DFT results

We ran hybrid DFT (HSE06) on the (112̄0) surface plane of hexagonal strontium gold arsenide SrAuAs (P6̄m2) (4.4 Å film) (remark: doubtful: this k-mesh is coarse for a metal) and found that its ionization energy is 3.4 eV.

When W9Sn2Pt16 (C2/m) (middle pair) is calculated with DFT-PBEsol, the density of states N(E) averaged over approximately EF ± 0.4 eV is 0.624 states/eV per atom and the pair interaction energy E_int (negative values indicate attraction) is 0.100 eV.

We ran DFT (r2SCAN) on rhombohedral TlAsTe₂ (R3̄m) and found that its Hill-averaged shear modulus GH is 22.12 GPa, its aggregate Young's modulus Y (VRH) is 55.23 GPa, its C11 is 75.80 GPa, its C12 is 17.12 GPa, its C13 is 25.79 GPa and its C33 is 45.74 GPa.

We ran r2SCAN+D3(BJ)-ATM+SOC on monoclinic intermetallic Ag₃Cu₄ (Cm) and found that its density of states N(E) averaged over approximately EF ± 0.2 eV is 0.252 states/eV per atom.

When the (110) surface plane of monoclinic rhodium iridium telluride RhIr₂Te₆ (C2/m) (7.9 Å film) is calculated with DFT (LDA), the electron work function is 5.1 eV.

When the (100) surface plane of tetragonal intermetallic LaRhGa (P4/nmm) (8.6 Å film) is calculated with hybrid DFT (HSE06) (remark: doubtful: it includes the strain energy of another functional's geometry), the surface energy is 1.0 J/m2.

We ran PBEsol+D3(BJ) on monoclinic Hg₄CdSe₂Te₃ (Cm) and found that its computed VBM–CBM gap is 0.0 eV.

We ran PET-OMat-S (machine-learned potential) on tetragonal intermetallic Mo₄Rh₂AlNi (P4/mmm) and found that its cell volume per atom is 15 Å³ per atom.

When the (110) surface plane of monoclinic strontium niobium oxide Sr₂Nb₂O₇ (C2/m) (16.9 Å film) is calculated with DFT-PBEsol, the E_vac − E_CBM is 2.4 eV.

Experimentally, HgSe (F-43m) has a band gap of 0.0 eV (zero-gap material). When HgSe (Pnma) is calculated with HSE06+D3(BJ), the computed maximum bandgap in the neighbourhood of the Fermi energy is 0.822 eV and the computed occupied-unoccupied gap is 0.822 eV.

When tetragonal intermetallic Y₂IrIn (P4/mmm) is calculated with DFT-PBEsol, the cell volume per atom is 23 Å³ per atom.

When the (112̄0) surface plane of trigonal cadmium zinc selenide Cd₂ZnSe₃ (P3m1) (6.3 Å film) is calculated with PBEsol+D3 (remark: doubtful: it includes the strain energy of another functional's geometry), the surface energy is 0.5 J/m2.